Computed values

Task: estimate the r²SCAN with a full core hole result for an O atom (neighbours Ga at 1.83 Å (which has 4 O), Zn at 1.92 Å (4 O), Zn at 2.03 Å (4 O), Zn at 2.14 Å (3 O); 2.46 Å from the defect) at an O vacancy (charge 0; the missing O was bonded to 1 Ga and 2 Zn; nearest metals Zn at 1.6 Å, Zn at 1.6 Å, Ga at 2.4 Å, Zn at 2.7 Å and Zn at 2.8 Å) in non-crystalline Ga-Zn oxide of metal composition Ga:Zn = 1:5 (broadening width 1 eV, energies corrected to reproduce the experimental peak in ZnO) (remark: not checked against measurements; a learned potential made the glass).
Answer: peak cross-section of the O K-edge absorption (1st of 2 peaks) 1.20 Mb and peak cross-section of the O K-edge absorption (2nd of 2 peaks) 0.42 Mb

Task: estimate the DD-r²SCAN result for the point defect Cd_Ti in tetragonal strontium titanium trioxide (M_tot = 1 μ_B at q = -1, M_tot = 0 μ_B at q = -2) (remark: one charge is never the lowest (negative U); depends on the cell's size; may include a distortion of the host itself; from an extrapolated curve; such values missed their lab check).
Answer: relaxation energy (charge -1, from the geometry of charge -2) 1.26 eV and Huang Rhys factor (charge -1, from the geometry of charge -2) 46

Task: estimate the harmonic transition-state theory on r²SCAN+rVV10//rev-vdW-DF2 result for the reaction Rh(CH2CHCHCH2)(Cp)* + H* → Rh(CH2CHCHCH2)* + CpH* on Rh(111) (remark: the same calculation in rev-vdW-DF2 missed its lab check on barriers; an adsorbate's ring lies on the surface, and has nearly left its metal; the saddle is only one stage's, and another may be higher; a lower path, on which other bonds change too, may exist; DFT didn't follow the whole path; the slab's lower magnetic state isn't used).
Answer: log10 of the forward rate constant in s⁻¹ (200 °C, per site at unit coverages) -5.4, log10 of the forward rate constant in s⁻¹ (300 °C, per site at unit coverages) -2.3 and log10 of the forward rate constant in s⁻¹ (400 °C, per site at unit coverages) -0.1

Q: What does HISS give for a Si dangling bond (backed by two Si and one Ge, a model of the Pb1 centre) with added O near the interface of SiO2 on Si0.75Ge0.25(001) coherently strained to Si (1.0 Å from interface 1 on the Si0.75Ge0.25 side) (remark: one site in one model; shallow levels aren't counted; a lower structure may be missing; the passivant also bonds to other atoms; its rebonding leaves an atom further out short of a bond; its depth differs with its charge)?
A: The stable charge with the Fermi level at the VBM of Si0.75Ge0.25 is 1 e and the stable charge with the Fermi level at the CBM of Si0.75Ge0.25 is -1 e.

Q: What does PBEsol on HSE06 geometries give for Nb on Hf's site next to a vacancy of O in monoclinic HfO2 in P21/c (charge -3, spin 1, on the O site with 3 Hf at a mean 2.08 Å, about C1 symmetry, nucleus: Hf with 6 O at 2.11 to 2.46 Å and 1 Nb at 2.78 Å, 2.78 Å from the atom with the most spin) (remark: the ground state is unsure)?
A: The net spin on the atom (in its Voronoi cell) is 0.111 electrons.

Task: estimate the ωB97M-V//r²SCAN+rVV10 result for the β-Si3N4(0001) surface bearing 6.0 OH and 6.0 NH per nm², with adsorbed NO (undissociated, 0.67 molecules/nm²) (remark: not checked against measurements; the surface is metastable, as it has a lower form).
Answer: adsorption energy (negative if bound) -0.20 eV

Q: What does HSE06 give for an Al atom (bonded to 1 H at 1.76 Å and 4 O at 1.78 to 1.96 Å; bonded to the added H; 1.6 Å into the amorphous Al2O3 from the interface at the Si face (0001) of 4H-SiC) at interstitial H (charge -1; 2.8 Å into the amorphous Al2O3 from the interface at the Si face (0001) of 4H-SiC) in a stack of Al2O3/4H-SiC(0001) (remark: one small model of the interface; includes a wider rearrangement of the stack; atoms move off their sites)?
A: The intrinsic-atomic-orbital (IAO) charge of Al (ground state) is 1.23 e.

Task: estimate the PBEsol result for the band of the Si-O stretch of O bonded to Hf and Si (mixed with the Hf-O stretch of O bonded to Hf and Si; motion of the slab's own bonds; one mode per cell) at the reacting site after the step O-HfCl3* + HCOOH → O-HfCl2(O2CH)* + HCl (earlier: HfCl4 binds at O-H and loses Cl as HCl) on SiO2(101) (α-cristobalite, 4.9 single silanols/nm²) (in-plane cell area of 1.6 nm²) (remark: not checked against measurements; another conformer than in r2SCAN+rVV10; the product may have lower forms; rough, from few k-points).
Answer: infrared intensity (per cell, summed over both in-plane directions) 230 km/mol

Task: estimate the PBEsol at r²SCAN's lattice result for a H_i-N_O pair in theta-aluminum(III) oxide (charge 0, at a 3-fold site of O, Cs symmetry, local vibrational mode: the 2nd highest of 2, a bend or wag of H across its bond to N) (remark: may lie within the host's longitudinal optical band).
Answer: harmonic wavenumber 983 cm-1

Q: What does DD-r²SCAN give for a Zn_Ga-F_O pair in beta-gallium sesquioxide (most stable geometry for each charge state) (remark: the supercell may bias an open shell's anisotropy; not checked against measurements)?
A: The lowest principal value of the elastic dipole (positive if it expands the crystal) (charge +1, Fermi level at the valence band top) is 3.7 eV, the middle principal value of the elastic dipole (positive if it expands the crystal) (charge +1, Fermi level at the valence band top) is 5.9 eV and the highest principal value of the elastic dipole (positive if it expands the crystal) (charge +1, Fermi level at the valence band top) is 6.6 eV.

Q: What does r²SCAN on HSE06 geometries give for the point defect Ta_Hf in ordered Hf0.5Zr0.5O2 in Pc (polar orthorhombic phase, Hf and Zr in alternate (001) planes, charge 0, spin 1/2, about C1 symmetry, nucleus: O with 1 Ta at 2.09 Å, 2 Zr at 2.14 to 2.25 Å and 1 Hf at 2.28 Å, 2.09 Å from the atom with the most spin)?
A: The quadrupole coupling eQVzz/h of ¹⁷O is -1.68 MHz and the net spin on the atom (in its Voronoi cell) is 0.022 electrons.

Task: estimate the HISS result for a Cr_i-Zn_Si pair in elemental silicon-I (M_tot = 3 μ_B at q = +1, M_tot = 4 μ_B at q = 0) (remark: this method missed its lab check).
Answer: transition level above valence band (+1/0) 0.49 eV and transition level below conduction band (+1/0) 0.93 eV